Simulation summary

In2Ga4Bi [P2/m, monoclinic] by DFT (r2SCAN) => indium 5s occupation number per atom 1.2, normalized first moment of the occupied In 5s projected density of states about EF -4.66 eV, indium 5p occupation number per atom 1.7, normalized first moment of the occupied In 5p projected density of states about EF -3.64 eV, gallium 4s occupation number per atom 1.3, normalized first moment of the occupied Ga 4s projected density of states about EF -5.32 eV
Sr2Al2Ge3 [C2/m, monoclinic] by DFT (r2SCAN) => aluminum 3p occupation number per atom 2.0, normalized first moment of the occupied Al 3p projected density of states about EF -3.96 eV, germanium 4s occupation number per atom 1.5, normalized first moment of the occupied Ge 4s projected density of states about EF -8.03 eV, germanium 4p occupation number per atom 3.5, normalized first moment of the occupied Ge 4p projected density of states about EF -2.02 eV
Ca2IrInC [P4/mmm, tetragonal] by DFT (r2SCAN) => carbon 2p occupation number per atom 3.6, normalized first moment of the occupied C 2p projected density of states about EF -3.60 eV
AlC3NS2Cl5 [P-1, triclinic] by r2SCAN+rVV10 => aluminum 3p occupation number per atom 0.8, occupied Al 3p band centre relative to the VBM -2.80 eV, carbon 2p occupation number per atom 2.4, occupied C 2p band centre relative to the VBM -5.85 eV, nitrogen 2p occupation number per atom 3.3, occupied N 2p band centre relative to the VBM -4.29 eV
C10H12N2O4Zn [P2/c, monoclinic] by r2SCAN+rVV10 => carbon 2p occupation number per atom 2.7, occupied C 2p band centre relative to the VBM -4.43 eV, oxygen 2p occupation number per atom 4.8, occupied O 2p band centre relative to the VBM -2.64 eV
Sr2NiN2 [I4/mmm, tetragonal] by DFT (r2SCAN) => nickel 3d occupation number per atom 8.4, occupied Ni 3d band centre relative to the VBM -2.04 eV, nitrogen 2p occupation number per atom 4.6, occupied N 2p band centre relative to the VBM -1.77 eV
Ba6In2Ga [P42/mnm, tetragonal] by DFT (r2SCAN) => barium 5p occupation number per atom 6.0, normalized first moment of the occupied Ba 5p projected density of states about EF -14.38 eV, indium 5s occupation number per atom 1.7, normalized first moment of the occupied In 5s projected density of states about EF -4.89 eV, indium 5p occupation number per atom 3.3, normalized first moment of the occupied In 5p projected density of states about EF -0.82 eV
ScZr2Ni3Al3 [Amm2, orthorhombic] by DFT (r2SCAN) => scandium 3d occupation number per atom 1.9, normalized first moment of the occupied Sc 3d projected density of states about EF -1.95 eV, zirconium 4d occupation number per atom 3.1, normalized first moment of the occupied Zr 4d projected density of states about EF -2.29 eV, nickel 3d occupation number per atom 8.8, normalized first moment of the occupied Ni 3d projected density of states about EF -2.26 eV